Simulation summary

Calculations on a freestanding Hf0.5Zr0.5O2 membrane with (001) faces and 6 cation layers, derived from the polar oIII polymorph (Pca2_1) (polar axis c, Hf and Zr in alternate planes, 1×2 cell, with 2 × (OH⁻ added on the positive face and H⁺ added on the negative face), doped with 2 Dy for Hf and 1 O vacancy per 53 Å² cell, dopants in the outermost cation layer at the polarization's negative face) with r2SCAN+rVV10 (remark: not checked against measurements; includes a lasting rearrangement of the host) yield a solution energy (taking up bixbyite Dy2O3 and giving off monoclinic HfO2) of -0.401 eV per Dy.